Simulation summary

With HSE06 on r²SCAN geometries, we obtain for an O atom (bonded to 4 In at 2.15 to 2.32 Å) in non-crystalline In2O3 (pristine structure from quench run 7) (remark: such values missed their lab check; a learned potential made the glass) a quadrupole coupling C_Q of ¹⁷O of -1.66 MHz.
Calculations on the reaction SiCl2(g) → SiCl2* (addition to dangling bonds; one Si atom bonds to the bare site) at a bare Si atom on otherwise H-covered 2×1 surface of 3C-SiC(001) (co-adsorbed H on an adjacent Si, slab supercell with 1.52 nm² surface area per side) with r²SCAN+rVV10 yield a length of the new Si-Si bond in the product of 2.39 Å.
With RPBE on r²SCAN geometries, we obtain for Y on Ti's site in TiSi2 in Fddd (remark: not checked against measurements) a solution energy (against bulk Y and bulk Ti) of 2.03 eV.
With ωB97X-D3(BJ), we obtain for the transition state of the gas-phase reaction Ru(C2H5)Cp(CO)2 + Si(OH)2(OSiH3)2 → Ru(OSi(OH)(OSiH3)2)Cp(CO)2 + C2H6 (singlet path, step 1 of 2; second reactant: a molecular model of a geminal silanol; surface modeled: silica) a magnitude of the imaginary frequency of 818 cm-1, a Ru-H distance (additional bond between the two reactants) of 1.95 Å, a Ru-H Mayer bond order (additional bond between the two reactants) of 0.17 and a total Hirshfeld charge on the first reactant's atoms of 0.52 e.
Calculations on a 3-atom Ag cluster on monolayer MoSe2 (lowest flat-lying form) with r²SCAN+rVV10 (remark: the program warned about an electronic state) yield a shortest Ag-Ag distance within the cluster of 2.62 Å, a shortest distance to a surface Se atom of 2.80 Å, a net Bader charge on the cluster of 0.43 e, a net Hirshfeld spin moment on the cluster of 0.4 μB and an adhesion energy against the free cluster frozen in this shape (positive if bound) of 1.59 eV.
With HSE06 on r²SCAN geometries, we obtain for Sb-substituted InGaZnO4 (R3m, 11.1% of the Zn sublattice, 1.4×10²¹ cm⁻³) (crystal with separate Ga and Zn layers, neutral dopants in a periodic supercell, undoped r2SCAN lattice parameters, C_s site symmetry, without SOC) (remark: not checked against measurements; another form is close in energy, and other methods may prefer it) a shift on doping of the lowest level into which the conduction band edge splits of -1.664 eV, a spectral weight of the lowest level into which the conduction band edge splits of 32 %, a shift on doping of the second-lowest level into which the conduction band edge splits of 0.336 eV and a spectral weight of the second-lowest level into which the conduction band edge splits of 66 %.
With RPBE//rev-vdW-DF2, we obtain for the reaction RuOF4* → RuF4* + O* on Ru(0001) precovered with 13.8 Al per nm² (1.02 nm² cell) (remark: no saddle, as the path falls straight to the products; further bonds break past the saddle; the top lies below the separated reactants or products) an energy of the proposed path's top relative to the gas-phase reactant of -6.42 eV.
Calculations on an H atom (neighbours Zn at 1.68 Å (which has 4 O), Zn at 1.73 Å (4 O); nearest O at 2.52 and 2.59 Å) at interstitial H (charge -1; as H on metal; nearest metals Zn at 1.7 Å, Zn at 1.7 Å, Ga at 2.6 Å, Ga at 3.0 Å and Zn at 3.4 Å) in a-Ga-Zn-O (cation ratio Ga:Zn = 1:1) with LAK on r²SCAN geometries (remark: such values missed their lab check, which had only other elements; a learned potential made the glass; the structure isn't a minimum in HSE06; usually not the lowest form at this charge; the sign means little, as η is near 1) yield a quadrupole coupling C_Q of ²H of -0.036 MHz and a field-gradient asymmetry η of 0.96.
With rev-vdW-DF2, we obtain for the band of the C-C stretch of CH3 bonded to C (mixed with the rock of CH3 bonded to C; the 2nd highest in wavenumber of 4 such; one mode per cell) at the reacting site before the step O-SiH2(NHtBu)* + H2O → O-SiH2(OH)* + tBuNH2 (earlier: SiH2(NHtBu)2 binds at O-H and loses NHtBu as tBuNH2) on amorphous InGaZnO4 with 6.9 OH/nm² (computational cell 1.2 nm² in area) (remark: such values missed their lab check in r2SCAN+rVV10; one small patch, and a learned potential made the glass) a harmonic wavenumber of 895 cm-1.
With HSE06, we obtain for O-vacancy defect near the interface between GeO2 and Ge(111) (at a depth of 0.6 Å in amorphous GeO2 from interface 1, 2-fold coordinated by Ge) (remark: one site in one model; one charge is only metastable; not converged with the cell's size; this method missed its lab check) a transition level above valence band of Ge (+2/+1) of -0.36 eV, a transition level below conduction band of Ge (+2/+1) of 1.02 eV, a transition level above valence band of amorphous GeO2 (+2/+1) of 2.96 eV, a transition level below conduction band of amorphous GeO2 (+2/+1) of 2.23 eV, a transition level above valence band of Ge (+2/0) of -0.82 eV and a transition level below conduction band of Ge (+2/0) of 1.49 eV.
With r²SCAN molecular dynamics, we obtain for a recoiling B atom in BN (hexagonal BN structure, bonded to 3 N, 192-atom cell at 0 K, at r2SCAN+rVV10's lattice, kicked along [0.37 -1 0.63 0.62], 58° from pointing at a bonded neighbour, on a line that passes 0.6 Å from the N atom 4.1 Å ahead, one trajectory after a recoil of 39.1 eV) a kinetic energy of the struck atom (at 22.89 fs) of 1.72 eV, a kinetic energy of the struck atom (at 35.22 fs) of 1.88 eV, a kinetic energy of the struck atom (at 51.01 fs) of 1.80 eV, a kinetic energy of the struck atom (at 77.38 fs) of 0.63 eV, a kinetic energy of the struck atom (at 114.76 fs) of 0.23 eV and a kinetic energy of the struck atom (at 171.68 fs) of 0.04 eV.
With DD-PBE0 on HSE06 geometries, we obtain for a N atom occupying an O lattice site next to an In atom occupying a Hf lattice site (N_O–In_Hf) in baddeleyite-type hafnium(IV) oxide (charge +1, spin 1/2, on the O site with 3 Hf at a mean 2.08 Å, about C1 symmetry, nucleus: N with 1 O at 1.39 Å and 2 Hf at 2.14 to 2.25 Å, part of the defect and with the most spin) an isotropic ¹⁴N hyperfine coupling a of 31.6 MHz, an axial ¹⁴N hyperfine coupling b (A∥ = a + 2b) of 40.2 MHz, a quadrupole coupling eQVzz/h of ¹⁴N of -7.12 MHz and a net spin on the atom (in its Voronoi cell) of 0.778 electrons.
Calculations on vacancy-mediated migration of Ta in RuSi (ruthenium monosilicide) in Pm-3m (substitutional on the Si site, paired with V_Si) with r²SCAN (remark: not checked against measurements; activation energies built on it missed their lab check) yield a migration barrier (in all three dimensions) of 4.63 eV and a top of the highest hop in which the guest moves (above the lowest guest-vacancy pair) of 4.63 eV.
Calculations on a Ga atom (bonded to 4 O; 3.63 Å from the defect) at interstitial H (charge -1; as H on metal; nearest metals Ga at 1.7 Å, Ga at 1.9 Å, Ga at 2.7 Å, Ga at 3.3 Å and Ga at 3.4 Å) in a-Ga-Zn-O (cation ratio Ga:Zn = 5:1) with r²SCAN (remark: not checked against measurements; a learned potential made the glass; usually not the lowest form at this charge; without the cell's charged background, about 0.2 eV higher per unit of positive charge; with the core hole its sign may differ) yield an initial-state Ga 1s binding-energy shift (relative to its element's mean in the defect-free film) of -0.10 eV and an initial-state Ga 1s binding-energy shift (relative to the same atom without the defect) of -0.34 eV.
With r²SCAN+rVV10, we obtain for a shorted FeCAP made of (001)-oriented Pca21 ZrO2 and Mo(110) electrodes (8 cation planes thick, bcc Mo strained to fit the film, abrupt single-domain model, polarization counted from cubic fluorite, with 1/2 O removed and 1/2 F added for each outermost cation at its top interface, polarized away from the top interface, at the interface that the polarization points away from) (remark: not checked against measurements) a distance from the film's outermost cations to the electrode's first plane of 2.87 Å, a buckling of the electrode's first plane of 0.37 Å, a Bader charge of the nearer half of the electrode of 1.44 e/nm², a mean Bader charge of the film's outermost F of -0.79 e, a mean Bader charge of the film's outermost O of -1.26 e and a greatest height of the film's F beyond its outermost cations of 1.26 Å.
With HSE06 on r²SCAN geometries, we obtain for an O atom (bonded to 1 In and 3 Zn at 1.87 to 2.24 Å) in amorphous In-Ga-Zn-O (In:Ga:Zn = 1:1:4) (pristine structure from quench run 5) (remark: such values missed their lab check; a learned potential made the glass; the sign means little, as η is near 1) a quadrupole coupling C_Q of ¹⁷O of 2.03 MHz.
With PBE0-D3(BJ) on r²SCAN+rVV10 geometries, we obtain for the reaction Zr-O + NH3 → Zr-NH2 + H-O of one molecule with one Zr-O bond in glassy Zr2Al2O7 (for one 2.17 Å bond chosen as representative, with 7 O around the Zr under attack and 1 Al plus 2 Zr around the leaving O, at 97° and 107° to the bond) (remark: barely checked against measurements; a learned potential made the glass; other bonds change too; probably about 0.2 eV too low, to judge by coupled cluster on molecules; the search is unsure in glasses with a metal; includes the molecule's move from another atom, where it may react more easily; the attacked bond doesn't fully break) an activation barrier (from the molecule's lowest state beside the bond) of 2.06 eV.
With r²SCAN+rVV10, we obtain for the etch step (*Si)2(*SiI)SiI + HCl(g) → (*Si)2SiICl + *SiHI (HCl breaking the Si-Si dimer bond) on Si(100)-(2×1):I with one I per dimer atom (simulation box with 1.18 nm² in-plane area) (remark: this method missed its lab check on barriers; includes the strain of a crowded layer) an activation barrier (from the adsorbed state) of 2.63 eV, a transition-state energy (relative to the separated reactants) of 2.41 eV and a reverse barrier of 1.26 eV.
With optB88-vdW//rev-vdW-DF2, we obtain for Al(C2H5)2Cl(a) → Al(C2H5)2(a) + Cl(a) on the Al-terminated (100) face of NiAl (remark: the same calculation in rev-vdW-DF2 missed its lab check) an activation barrier from the adsorbed reactant of 0.14 eV and an energy of the transition state relative to the gas-phase reactant of -2.00 eV.
With collision theory for hard spheres 5 Å across, we obtain for the gas-phase abstraction Ru(chd)(CO)3 + F → Ru(cyclo[CH2CHCHCHCHCH])(CO)3 + HF (chd: 1,3-cyclohexadiene) (remark: not checked against measurements; no saddle was found, and the real rate may be far lower) a log10 of an upper bound on the rate constant in cm³ molecule⁻¹ s⁻¹ (100 °C, high-pressure limit) of -9.3, a log10 of an upper bound on the rate constant in cm³ molecule⁻¹ s⁻¹ (200 °C, high-pressure limit) of -9.2, a log10 of an upper bound on the rate constant in cm³ molecule⁻¹ s⁻¹ (300 °C, high-pressure limit) of -9.2 and a log10 of an upper bound on the rate constant in cm³ molecule⁻¹ s⁻¹ (400 °C, high-pressure limit) of -9.2.
With HSE06 on r²SCAN geometries, we obtain for an In atom (bonded to 5 O and 1 H; to 6 O without the defect; 2.34 Å from the defect) at an O vacancy holding one H (charge +1; as H on metal; the missing O was bonded to 1 In and 3 Zn; nearest metals Zn at 1.8 Å, Zn at 2.0 Å, In at 2.4 Å, Zn at 2.5 Å and Zn at 3.0 Å) in a-In-Zn-O (cation ratio In:Zn = 1:3) (remark: such values missed their lab check, which had only other elements; a learned potential made the glass) a quadrupole coupling C_Q of ¹¹⁵In of 191 MHz.
Calculations on an O atom (bonded to 2 In and 2 Ga; 2.71 Å from the defect) at interstitial H (charge -1; as H on metal; nearest metals Zn at 1.6 Å, Ga at 1.8 Å, Ga at 2.6 Å, Ga at 3.2 Å and In at 3.2 Å) in amorphous In-Ga-Zn oxide (In:Ga:Zn = 1:2:1) with LAK on r²SCAN geometries (remark: such values missed their lab check; a learned potential made the glass; usually not the lowest form at this charge; includes a lasting rearrangement of the glass; the sign means little, as η is near 1) yield a quadrupole coupling C_Q of ¹⁷O of -3.60 MHz.
Calculations on the reaction B-C + CH3OH → B-OCH3 + H-C of one molecule with one B-C bond in SiBCN (amorphous, 8 at% H, model formula Si28B24N54C8H10) (for the bond with the lowest-energy transition state found) with r²SCAN+rVV10 (remark: barely checked against measurements; the glass is a bond-switching model; this glass's gap and easiest reactions may be those of defects; probably about 0.2 eV too low, to judge by coupled cluster on molecules; the molecule may have easier ways to react) yield an activation barrier (from the molecule's lowest state beside the bond) of 1.56 eV.
With binary-encounter-Bethe (BEB) theory on G0W0 levels//ωB97X-D3(BJ), we obtain for gaseous Rh(O2CH) (name: (formato)rhodium) (remark: not checked against measurements) a total electron-impact ionization cross section at 70 eV of 12.3 Å², a total electron-impact ionization cross section at 100 eV of 12.3 Å², a total electron-impact ionization cross section at 200 eV of 10.3 Å², a total electron-impact ionization cross section at 500 eV of 6.35 Å² and a total electron-impact ionization cross section at 1000 eV of 3.93 Å².